Simulation summary

| compound | symmetry | case | method | result |
|---|---|---|---|---|
| AlAgPtRh | F-43m, No. 216 | at a pressure of 10 GPa | HSE06 | atomic volume 14.3 A^3/atom |
| Co5Pt4Mn | P4/m, No. 83 | - | SevenNet-0 (machine-learned potential) | bulk modulus K 191 GPa |
| cubic Laves phase Pt2Pu | - | - | LDA (VWN) | magnetization M 1.71 μB per atom |
| Sn4Ti6Zr | R-3m, No. 166 | - | PET-MAD-S 1.6 (machine-learned potential) | Hill shear modulus 26.46 GPa; E_Hill 73.38 GPa; stiffness matrix element C11 168.2 GPa; stiffness matrix element C12 88.24 GPa; stiffness matrix element C13 53.53 GPa; stiffness matrix element C33 248.8 GPa |